We ran DFT (r2SCAN) on Fe on the Re site in ReAgF6 [No. 148] (on 1 of 4 sublattice sites) and found that its D(E) averaged from about 0.4 eV below to about 0.4 eV above EF is 0.335 states/eV per atom, its spin polarization near the Fermi level is 99.00 % and its total magnetization of the cell is 9 μB. When TiPt4Se10 [No. 164] is calculated with BEEF-vdW, the D(E) averaged from about 0.4 eV below to about 0.4 eV above EF is 0.287 states/eV per atom. We ran r2SCAN+SOC on Li on the Ag site (site 1 of 3) in Ba2Ag4Zn3Ga [No. 21] (on 1 of 12 sublattice sites) and found that its D(E) averaged from about 0.4 eV below to about 0.4 eV above EF is 0.503 states/eV per atom. When In substituting for Pb in LaPdPb [P31m] (1 in 9) is calculated with DFT (PBEsol), the D(E) averaged from about 0.4 eV below to about 0.4 eV above EF is 0.438 states/eV per atom.